- diamond cubic silicon (Fd$\bar{3}$m), N$_\text{i}$-O$_\text{i}$ pair, charge 0, spin 1/2, about Cs symmetry, nucleus: Si with 4 Si at 2.37 to 2.43 Å, 3.3 Å from the atom with the most spin: r2SCAN on HSE06 geometries (remark: this charge is never the stable one; the isotropic part lacks core polarization) isotropic ²⁹Si hyperfine coupling a -58.1 MHz, axial ²⁹Si hyperfine coupling b (A∥ = a + 2b) 3.58 MHz